We ran rigid-ion Morse (force field) on SrCaSc$_4$O$_8$ (space group F$\bar{4}$3m) (+1.5% biaxial strain in the (110) plane) and found that its energy relative to the unstrained cell is 3.815 meV/atom and its mean in-plane stress, positive in tension is 2.942 GPa.

When Ga3AlSbAs3 (space group Amm2) is calculated with mBJ, the hole mass (harmonic mean over directions) is 0.197 m_e.

We ran DFT (LDA) on Rb$_2$MgH$_4$ (space group I4/mmm) and found that its energy of formation is -0.38 eV/atom.

We ran DFT-PBEsol on CaCo2Si2 (space group I4/mmm) and found that its volume is 14.5 Å³/atom.